## (110) silicon with a nitrided SiO₂ dielectric, Si atom (bonded to 1 O at 1.62 Å, 1 N at 1.75 Å and 2 Si at 2.30 to 2.38 Å; 1.8 Å from the defect's centre; 0.8 Å into the Si from the interface) at an N dangling bond (backed by two Si) (charge 0; spin moment 1 μB; 0.2 Å into the Si from the interface) in a stack
HSE06 results
remark: one small model of the interface; the defect has rebonded away from its first site
intrinsic-atomic-orbital (IAO) charge of Si (ground state): 0.92 e